{"formula": "C22F14", "sg": "P2_1/c", "case": "-1% biaxial strain in the (010) plane", "xc": "rVV10", "hole effective mass (harmonic mean over directions) [m0]": 2.267, "strain energy per atom [meV per atom]": 0.224, "average in-plane stress (tensile positive) [GPa]": -0.313}
{"formula": "scandium iron sulfide Sc3FeS6", "sg": "R-3", "xc": "PBEsol", "average volume per atom [Å³/atom]": 18.9}
{"formula": "CmPd3", "sg": "Pm-3m", "case": "+3% uniaxial strain along [110], other dimensions held", "xc": "r2SCAN", "DOS near E_F (about ±0.4 eV) [states/eV per atom]": 0.421, "largest atomic spin magnetic moment [μ_B]": 6.772, "strain energy per atom [meV per atom]": 9.631, "σ_uniaxial (tensile > 0) [GPa]": 5.517}
{"formula": "PdPtNi6", "sg": "P-6m2", "case": "spins alternating (0001) planes", "xc": "WC", "remark": "doubtful: it includes the strain energy of another functional's geometry", "energy with respect to the ferromagnetically initialized state [meV per Ni atom]": 53.65}